DFT results

K₂PbNp₃S₈ [R3m] | r2SCAN+rVV10 | distance to the next valence band of its spin 0.01 eV
Tl₄OF₂ [I4̄2m] | r2SCAN + spin-orbit coupling | valence spin splitting 6 meV | conduction spin splitting 5 meV
Lu₂CuGe₄O₁₂ [P1̄] | r2SCAN+U | nearest neighbours (Ge–O) 1.73 Å | nearest neighbours (Cu–O) 1.96 Å | nearest neighbours (Lu–O) 2.20 Å
Y₃Ir₅B₂ [P4/mbm] | r²SCAN | resistivity times mean free path along worst axis 42.0 ×10⁻¹⁶ Ω m²
DyMn₆Ge₆ [P6/mmm] | r²SCAN | states at the Fermi level 0.25 per eV per atom
Na₆InCl₈ [Fm3̄m] | HSE | calculated least direct gap 1.18 eV
Cs₂MgMnCl₆ [Fm3̄m] | HSE | calculated least direct gap 5.13 eV
Ni₁₀ZnP₃ [P3̄m1] | r²SCAN | mean interband ε2 from 800 to 2500 nm 48